formula, case, functional, surface energy [J/m²]
Rh2O3(III)-type diindium trioxide(010), "top layer O, then O and O", r²SCAN, 1.39